First-principles data

RuCoCu2Al6 (P3m1, trigonal); MACE-MPA-0 (machine-learned potential); Voigt–Reuss–Hill shear modulus: 75.33 GPa; polycrystalline Young's modulus (Hill): 189.9 GPa; C11: 220.5 GPa; C12: 79.27 GPa; C13: 76.06 GPa; C33: 291.9 GPa
ordered WTe0.75S1.25 (Cm, monoclinic); r2SCAN+rVV10; Voigt–Reuss–Hill shear modulus: 35.08 GPa; polycrystalline Young's modulus (Hill): 84.93 GPa; energy of mixing ΔE_mix (reference states: WS2 and WTe2, both in space group P63/mmc): 28.61 meV atom⁻¹; isotropic Poisson ratio (VRH): 0.211